HfO2 (polar orthorhombic, No. 29) doped with La and Nb on 3.12% and 3.12% of the cation sites respectively, zero external stress, one Hf30LaNbO64 SQS supercell, one domain, index 1 for the long axis and 3 for the polar axis, pointing along P relative to fluorite / DFT (PBEsol) (remark: not checked against measurements) / C44: 88 GPa / C55: 87 GPa / C66: 127 GPa
Ir(CH2CHCH)(CO)3* → Ir(CO)3* + CH2CHCH* on Ir(111) / harmonic transition-state theory on RPBE//rev-vdW-DF2 / log10 k_f(200 °C) in s⁻¹: 13.0 / log10 k_f(300 °C) in s⁻¹: 13.1 / log10 k_f(400 °C) in s⁻¹: 13.1 / common logarithm of the rate constant of the back reaction in s⁻¹ per site, at 300 °C and unit coverages: 5.2